[DFT (r2SCAN)] Mg₂Cd₂S₂TeSe in Pm, no. 6 (remark: doubtful: it includes the strain energy of another functional's geometry): energy of mixing from Cd4S2TeSe and Mg4S2TeSe in the Pm structure = 0.577 meV/atom